Simulation summary

formula	space group	case	theory	remark	result
hexagonal AlSn	P-6m2	on the lattice of InSn	LDA	-	density of states within about 0.2 eV of the Fermi energy 0.602 states/eV per atom
triclinic C₆Al₂Cl₁₀N₂S₄	P-1	+2% uniaxial strain along [001]	r2SCAN+D4	doubtful	electron band mass 2.29 m0
monoclinic Pd₂PtC₂	C2	-4.5% biaxial strain in the (010) plane	GGA-PBEsol	-	V/N 12 Å^3/atom
Co3Cu3Al2	Amm2	+0.75% biaxial strain in the (001) plane	EAM (force field)	-	energy relative to the unstrained structure 0.555 meV per atom; average in-plane normal stress (+ tensile, − compressive) 0.922 GPa
orthorhombic HfTi₂Cu₄Si₄	Imm2	-1% biaxial strain in the (010) plane	r²SCAN	-	calculated energy gap 0.0 eV
hexagonal V₃Al	P6₃/mmc	-	vdW-DF-cx	doubtful: it includes the strain energy of another functional's geometry	formation energy per atom 0.0 eV/atom
Bi2AsS2	C2/m	-	GGA-PBEsol	-	V/N 25 Å^3/atom
trigonal GeTiS₂Te₂	P-3m1	-	vdW-DF-C09	-	V/N 22 Å^3/atom